[PET-MAD-S 1.6 (machine-learned potential)] CuScY (P31m, #157), neutral yttrium-site vacancy, 27-atom host supercell, chemical potentials taken from the elemental phases: defect formation energy = 2.43 eV